GGA-PBE gives SnHfO4 (R-3m, No. 166) a CBM effective mass of 0.35 m₀. PET-OMat-S (machine-learned potential) gives SnTiWTe6 (Cm) an incompressibility of 16 GPa. GGA-PBEsol gives CaSrAsI (Pmm2, No. 25) (+0.5% biaxial strain in the (001) plane) a theoretical minimum direct band gap of 1.024 eV. PET-OMAD-S (machine-learned potential) predicts that InSc6YN8 (Cmmm, No. 65) (+4.5% biaxial strain in the (001) plane) has a ΔE vs. the undeformed cell of 58.99 meV/atom and a ⟨σ_∥⟩ (tension positive) of 16.63 GPa. revPBE gives AlZn2Mn3 (P4/mmm, No. 123) a theoretical bandgap energy of 0.00 eV. GGA-PBEsol gives Ag3BO3 (R32, No. 155) (-2.4% uniaxial strain along [0001]) a theoretical bandgap energy of 0.00 eV. PET-OMat-S (machine-learned potential) predicts that Zn3Sb2 (P4_2/nmc, No. 137) has a minimum optical phonon frequency ω_min at the Γ point (imaginary modes negative) of -30.46 cm⁻¹. GGA-PBEsol predicts that TiSi (Cmmm) (-1% biaxial strain in the (010) plane) has a DOS within ~0.2 eV of E_F of 0.565 states/eV per atom, a ⟨v_F⟩ of 4.283 10⁵ m/s, a ΔE vs. the undeformed cell of 2.394 meV/atom and a ⟨σ_∥⟩ (tension positive) of -2.170 GPa. PBE+U gives WCoSr4O8 (Cmmm, No. 65) a net magnetic moment μ of 0.21 μ_B/atom. r²SCAN predicts that Ag12Sn3Sb (Pmm2) (+1.6% uniaxial strain along [001]) has a theoretical bandgap energy of 0.00 eV. MACE-MPA-0 (machine-learned potential) predicts that NbTaN2 (P-6, No. 174) has a ΔE_f of -1.00 eV/atom. GGA-PBE gives rock-salt GeC a stiffness matrix element C44 of 114.6 GPa.